Calculated properties

monoclinic Ga2O3, vacancy–germanium complex (Va_O–Ge_Ga) by PBE0 => pairing energy for Ge_Ga^• + Va_O^× → (Ge_Ga–Va_O)^• (energy released on pairing) 0.42 eV
monoclinic ZrO2, gallium–gallium complex (Ga_Zr–Ga_Zr) by hybrid DFT (HSE06) (remark: some electrons of Ga_Zr(-3) may be the host's own) => pairing energy for Fermi level at the conduction band minimum (energy released on pairing) -0.12 eV
rhombohedral AlLaO3 (R-3c, no. 167), nitrogen–nitrogen complex (N_O–N_O) by PBE0 => pairing energy for N_O^× + N_O^••• → (N_O–N_O)^••• (energy released on pairing) 3.59 eV, pairing energy for N_O^× + N_O^• → (N_O–N_O)^• (energy released on pairing) 2.28 eV, pairing energy for N_O′ + N_O′ → (N_O–N_O)′′ (energy released on pairing) -0.20 eV
alpha-quartz SiO2, vacancy–nitrogen complex (Va_O–N_O) by PBE0 => pairing energy for N_O′ + Va_O^× → (N_O–Va_O)′ (energy released on pairing) 0.15 eV
baddeleyite-type HfO2, oxygen–niobium complex (O_i–Nb_Hf) by hybrid DFT (HSE06) (remark: the host may rearrange around Nb_Hf–O_i(-3)) => pairing energy for Nb_Hf′ + O_i′′ → (Nb_Hf–O_i)′′′ (energy released on pairing) -0.07 eV